PdAu6AgIn2 (P3m1), at 1 GPa / PBE / change in cell volume: -1.016 %
In2Al4N5Sb (P3m1), at 3 GPa / rev-vdW-DF2 / change in cell volume: -3.039 %
MoAsBr (R3m), at 0.5 GPa / PBE+D3(BJ) / change in cell volume: -0.916 %
CdZnSe2 (P3m1), at 6 GPa / PBEsol / change in cell volume: -8.409 %
L11 PtCu (R-3m), at 3 GPa / PBEsol / change in cell volume: -1.261 %
ScAg4 (I4/m), at 4 GPa / PBEsol / change in cell volume: -3.229 %
Pb2Si3C3Sn2 (R3m), at 8 GPa / LDA / change in cell volume: -8.014 %
Pb3Sn2ZnS6 (P4mm), at 1 GPa / r²SCAN / change in cell volume: -2.166 %
Al2NCl (P3m1), at 2 GPa / rVV10 / change in cell volume: -7.740 %
trigonal BaSi2 (P-3m1), at 2 GPa / PBEsol / change in cell volume: -3.300 %
Y2NF2Br (P-6m2), at 4.5 GPa / LDA / change in cell volume: -4.222 %
ZrSiC2 (R3m), at 2.5 GPa / PBEsol / change in cell volume: -1.455 %